{"compound": "film of Ba5Sb4(100) on BaHBr(001), coincidence cell 2", "method": "r²SCAN+rVV10 with HSE06 band edges", "VBM of Ba5Sb4 relative to BaHBr [eV]": 2.30, "CBM of Ba5Sb4 relative to BaHBr [eV]": -1.06}
{"compound": "film of CaF2(111) on TiO2(101) [I41/amd]", "method": "r²SCAN+rVV10 with HSE06 band edges", "VBM of CaF2 relative to TiO2 [eV]": -2.40, "CBM of CaF2 relative to TiO2 [eV]": 3.50}
{"compound": "film of Si(110) on BP(110)", "method": "r²SCAN+rVV10 with HSE06 band edges", "VBM of Si relative to BP [eV]": -0.0332, "CBM of Si relative to BP [eV]": -0.868}
{"compound": "film of CaTiO3(100) on CuAlS2(110)", "method": "r²SCAN+rVV10 with HSE06 band edges", "VBM of CaTiO3 relative to CuAlS2 [eV]": -2.79, "CBM of CaTiO3 relative to CuAlS2 [eV]": -2.00}
{"compound": "Fe(100) on top of hexagonal Si3N4(10-10)", "method": "r²SCAN+rVV10 with HSE06 band edges", "remark": "this method failed a lab check: a barrier's change between two metals on one substrate", "electron barrier height [eV]": 3.65, "hole barrier height [eV]": 2.14}
{"compound": "film of SrF2(111) on CaIn2P2(0001), coincidence cell 3", "method": "r²SCAN+rVV10 with HSE06 band edges", "VBM of SrF2 relative to CaIn2P2 [eV]": -6.23, "CBM of SrF2 relative to CaIn2P2 [eV]": 1.70}
{"compound": "DyCu2Si2", "space_group": "I4/mmm", "method": "r2SCAN meta-GGA", "E_f [eV/atom]": -0.64}
{"compound": "MgSiN2(010) on top of LaGaO3(110)", "method": "r²SCAN+rVV10", "work of separation W_sep [J m⁻²]": 2.05, "closest atomic contact across the interface [angstrom]": 1.69, "interface dipole potential step ΔV [eV]": 1.23}